Computed values

Formula; Symmetry; Theory; Minimum optical phonon frequency ω_min at the Γ point (imaginary modes negative) [cm-1]
Gd3O2F4; #139; r2SCAN; 79.22